Calculated properties

We ran LDA (VWN) on Sc5Sn3 (P63/mcm) (same cell size and shape as Ti5Sn3) and found that its DOS within ~0.4 eV of EF is 0.773 states/eV per atom.
We ran PBE on CoNiGe4 (R-3m) (+0.5% uniaxial deformation along [0001]) and found that its DOS within ~0.2 eV of EF is 0.324 states/eV per atom.